Simulation summary

Task: estimate the DFT (r2SCAN) result for a near-interface oxygen interstitial in SiO2/4H-SiC(11-20) (0.6 Å into the amorphous SiO2 from interface 1, bonded to 2 Si at charge +2, bonded to 2 Si at charge -2) (remark: one site in one model; a metastable level in HSE06; its rebonding leaves an atom further out short of a bond; not converged with the cell's size; its depth differs with its charge; the same calculation in HSE06 missed its lab check).
Answer: Fermi level above the 4H-SiC VBM at which charge states -1 and -2 have equal formation energy 1.67 eV